## Zr3Co2Rh [P4/mmm]
r2SCAN results
field gradient Vzz (Co): 0.50 ×10²¹ V/m²
field gradient's asymmetry (Co): 0.00
quadrupole coupling size (Co): 5.12 MHz
highest NQR line (Co): 1.10 MHz
field gradient Vzz (Rh): -3.81 ×10²¹ V/m²
field gradient's asymmetry (Rh): 0.00

## K2NaCeCl6 [P21/c]
r2SCAN+U results
field gradient Vzz (K): -0.81 ×10²¹ V/m²
field gradient's asymmetry (K): 0.73
quadrupole coupling size (K): 1.17 MHz
highest NQR line (K): 0.638 MHz
field gradient Vzz (Na): 0.11 ×10²¹ V/m²
field gradient's asymmetry (Na): 0.71

## Sr₂AuZn₄Ga₃ intermetallic [P4̄m2]
r2SCAN results
field gradient Vzz (Sr): 1.35 ×10²¹ V/m²
field gradient's asymmetry (Sr): 0.07
quadrupole coupling size (Sr): 9.96 MHz
highest NQR line (Sr): 1.66 MHz

## HLiO₆V₂ [C2/c]
r2SCAN results
field gradient Vzz (Li): -0.097 ×10²¹ V/m²
field gradient's asymmetry (Li): 0.55
quadrupole coupling size (Li): 0.093 MHz
highest NQR line (Li): 0.049 MHz
field gradient Vzz (V): -3.38 ×10²¹ V/m²
field gradient's asymmetry (V): 0.59